{"compound": "In vacancy near the Al2O3/cation-terminated In0.5Ga0.5As(001) interface", "system": "in In0.5Ga0.5As, 0.3 Å from Al2O3/In0.5Ga0.5As interface 2, lower cation-terminated In0.5Ga0.5As(001) face, site coordinated by 2 As and 3 O", "method": "hybrid DFT (HSE06)", "remark": "one site in one model; one charge is only metastable; includes a wider rearrangement of the stack; not converged with the cell's size; this method missed its lab check; includes rebonding", "vertical level above valence band of In0.5Ga0.5As (charge -2 to -1) [eV]": 0.29, "relaxation energy after the vertical transition (charge -2 to -1) [eV]": 1.17, "mass-weighted displacement ΔQ between the charge states (-1/-2) [amu^½ Å]": 16.1}